Calculated properties

tetragonal Ga2MgTe4(101) slab in I-42m, No. 121, 16.1 Å thick layer by HSE → theoretical electronic band gap 1.74 eV